Calculated properties

Formula  Space group  System  Theory  Remark  Surface formation energy [J m-2]
monoclinic Cd5S2Se2Te (010)  Cm  4.3 Å film  r2SCAN+SOC  doubtful: it includes the strain energy of another functional's geometry  0.30